r2SCAN+rVV10 with HSE06 band edges predicts that P-4m2 AlInP2(001) [zincblende (100)] on F-43m AlAs(100), fit 2 (remark: not checked against measurements) has a conduction offset (film less substrate) of 0.10 eV.
r2SCAN+rVV10 with HSE06 band edges predicts that I4mm Pb2ZrTiO6(110) [perovskite (100)] on P3121 Te(10-10) (remark: this method missed its lab check) has a conduction offset (film less substrate) of 1.43 eV.
r2SCAN+rVV10 with HSE06 band edges gives GeSb2Te4(0001) grown on TlInTe2(100) (remark: this method missed its lab check) a conduction offset (film less substrate) of 0.20 eV.
r2SCAN+rVV10 with HSE06 band edges gives PbS(100) grown on Ba5Ta4O15(0001) (remark: this method missed its lab check) a conduction offset (film less substrate) of -1.19 eV.
r2SCAN+rVV10 with HSE06 band edges predicts that Fm-3m PbSe(110) on I-42d CuAlS2(110) (remark: this method missed its lab check) has a conduction offset (film less substrate) of -2.44 eV.
r2SCAN+rVV10 with HSE06 band edges predicts that AlNbO4(110) grown on PbSe(110) (remark: this method missed its lab check) has a conduction offset (film less substrate) of 1.73 eV.
r2SCAN+rVV10 with HSE06 band edges gives SrTiO3(110) grown on Bi2O2Se(103) a conduction offset (film less substrate) of 0.80 eV.
r2SCAN+rVV10 with HSE06 band edges predicts that cubic HfO2(111) grown on GeSb2Te4(0001) (remark: this method missed its lab check) has a conduction offset (film less substrate) of 2.49 eV.
r2SCAN+rVV10 with HSE06 band edges predicts that tetragonal HfO2(100) grown on Bi12SiO20(110) has a conduction offset (film less substrate) of 2.28 eV.
r2SCAN+rVV10 with HSE06 band edges predicts that Al4C3(0001) grown on Bi2O3(010) (remark: this method missed its lab check) has a conduction offset (film less substrate) of 0.42 eV.
r2SCAN+rVV10 with HSE06 band edges gives Bi2O2S(110) grown on BaF2(111) (remark: this method missed its lab check) a conduction offset (film less substrate) of -3.52 eV.
r2SCAN+rVV10 with dielectric-dependent hybrid r2SCAN band edges gives P-4m2 AlInP2(112) [zincblende (110)] on F-43m SiGe(110), fit 2 (remark: not checked against measurements) a conduction offset (film less substrate) of 0.34 eV.